Simulation summary

r2SCAN+rVV10 run on silanol-terminated alpha-cristobalite SiO2 (101) surface, 4.9 OH nm⁻², all single silanols, etch step (*NH)3SiF + HF(g) + HF(g) → (*NH)2SiF2 + *NH2 + HF(g) (HF breaking the Si-N back bond, with a second HF as the proton's relay; NH in place of three of the site's O neighbours), 1.63 nm² cell (remark: not checked against measurements; a better way to the gas may need less) finished: desorption energy of the gaseous product = 0.61 eV